Simulation summary

r²SCAN predicts that CaHg3BrF (P4/nmm) has a bulk modulus of 18 GPa.
HSE06 gives KNbTe2 (P6_3/mmc) a calculated least direct gap of 1.07 eV.
r²SCAN gives the (021) surface plane of Nb3CuB3 (Cmcm) a surface energy of 3.24 J/m2.
r²SCAN+rVV10 predicts that hexagonal GeSb2Te4 has a density of 6.33 g/cm³, an energy above competing phases of 8 meV/atom and a cohesive energy of 2.91 eV/atom. As measured, it has a density of 6.467 g/cm³ (stable, layered, calculated from lattice parameters).